| Compound | Space group | Functional | Remark | net magnetic moment μ [μB per atom] |
|---|---|---|---|---|
| monoclinic Na2CrH2F8 | C2/m | r²SCAN+U | the magnetic order is undecided | 0.15 |
| chalcopyrite CdGeP2 | - | r²SCAN+rVV10 | - | 0.00 |